Computed values

r²SCAN run on an O vacancy near the interface of HfSiO4 on Si(001), 2.9 Å into the amorphous HfSiO4 from interface 2, the lower (001) face of Si against HfSiO4, at a site bonded to 3 Hf (remark: one site in one model; includes a wider rearrangement of the stack; not converged with the cell's size; a lower structure may be missing; the same calculation in HSE06 missed its lab check) finished: +2/0 trap level above the silicon valence band edge = 0.28 eV
rev-vdW-DF2 run on CH3C(CH2)NH2 on η2-CuAl(001) with mixed Al/Cu termination (cell axes ordered b < c < a) (remark: this method missed its lab check) finished: chemisorption or physisorption energy (negative if bound) = -1.98 eV, formation energy taking CH4(g), NH3(g) and H2(g) as reference states = 1.26 eV
LC-ωPBE-D3(BJ)/SMD//B3LYP-D4 run on aqueous oxidation of the Ge-H bond of GeH2(GeH3)-H (a germanium cluster model) by H2O2 with HF, 3 extra waters included explicitly, relative to the preassociated etchant at 1 M, single-step oxidation path (remark: this method missed its lab check; B3LYP-D4 and ωB97M-V disagree, so the saddle may be misplaced; ωB97M-V's barriers for Ge and SiGe are far above those from measured etch rates) finished: Δ‡G at 25 °C (greatest increase from the reactants or any preceding local minimum) = 170.9 kJ mol⁻¹, log10 of the Eyring rate constant per bond (s⁻¹) at 25 °C and 1 M preassociated etchant = -17.2
binary-encounter-Bethe (BEB) theory on Hartree-Fock orbitals with an ωB97M-V threshold run on gaseous NiI, name: nickel monoiodide (remark: not checked against measurements; its ionization threshold is unsure) finished: total EI cross section (10 eV) = 0.570 Å², total EI cross section (12 eV) = 1.72 Å²